At the hybrid DFT (HSE06) level, an O vacancy with added F near the interface of nitrided SiO2 on the polar faces of 4H-SiC (0.9 Å into the amorphous SiO2 from interface 1, the Si face, (0001), of 4H-SiC against nitrided SiO2) (remark: one site in one model; not checked against measurements) shows a binding energy (positive if bound) relative to interstitial F 5.3 Å into the amorphous SiO2 (Fermi level at the VBM of 4H-SiC) of 5.05 eV, a binding energy (positive if bound) relative to interstitial F 5.3 Å into the amorphous SiO2 (Fermi level at mid-gap of 4H-SiC) of 2.40 eV and a binding energy (positive if bound) relative to interstitial F 5.3 Å into the amorphous SiO2 (Fermi level at the CBM of 4H-SiC) of 0.44 eV.